Relaxed structures from a DFT study of one In atom on free-standing monolayer h-BN with a single B vacancy, at 6% biaxial tension

They can include metastable forms and reference structures, such as a clean host or a free molecule. Learned potentials proposed many of the starting structures, and made any amorphous part.

A slab (B35InN36), relaxed in r2SCAN+rVV10:
72
Lattice="15.8962 0 0 -7.9481 13.7665 0 0 0 14" pbc="T T F"
B 7.947 0.002 6.838
N 5.323 1.534 6.846
N 7.947 1.532 6.841
N 10.571 1.534 6.846
B 6.631 2.301 6.843
B 9.263 2.301 6.843
N 3.989 3.844 6.846
N 6.628 3.828 6.844
N 9.265 3.828 6.844
N 11.905 3.844 6.846
N -1.368 3.947 6.842
N 1.366 3.947 6.842
B 5.307 4.593 6.843
B 7.947 4.589 6.843
B 10.586 4.593 6.843
B -2.683 4.65 6.839
B -0.001 4.67 6.84
B 2.681 4.65 6.839
N 5.3 6.117 6.841
N 7.947 6.112 6.844
N 10.594 6.117 6.841
N -2.662 6.152 6.836
N -0.001 6.165 6.835
N 2.66 6.152 6.836
B -1.331 6.906 6.835
B 1.328 6.906 6.835
B 3.974 6.882 6.838
B 6.623 6.873 6.843
B 9.27 6.873 6.843
B 11.919 6.882 6.838
N -3.953 8.386 6.836
N -1.319 8.417 6.834
N 1.316 8.417 6.834
N 3.95 8.386 6.836
N 6.613 8.389 6.846
N 9.281 8.389 6.846
B -5.263 9.119 6.839
B 5.261 9.119 6.839
B -2.633 9.162 6.835
B -0.001 9.178 6.834
B 2.631 9.162 6.835
N -5.215 10.609 6.842
N 5.212 10.609 6.842
N -2.61 10.684 6.835
N -0.001 10.7 6.834
N 2.608 10.684 6.835
B -3.905 11.432 6.84
B 3.903 11.432 6.84
B -1.304 11.465 6.835
B 1.301 11.465 6.835
N -3.848 12.977 6.842
N -1.292 12.995 6.836
N 1.289 12.995 6.836
N 3.845 12.977 6.842
B -2.581 13.764 6.839
B 2.579 13.764 6.839
N 2.677 1.547 6.883
N 13.217 1.546 6.883
N -0.001 1.939 6.937
B 3.99 2.305 6.857
B 11.903 2.305 6.857
B -1.36 2.463 6.883
B 1.357 2.463 6.883
B 7.947 9.158 6.857
N 7.947 10.674 6.883
B -6.496 11.359 6.884
B 6.493 11.359 6.884
N -6.27 12.797 6.938
N 6.267 12.797 6.938
B -5.137 13.712 6.884
B 5.135 13.712 6.884
In -0.001 0 7.166
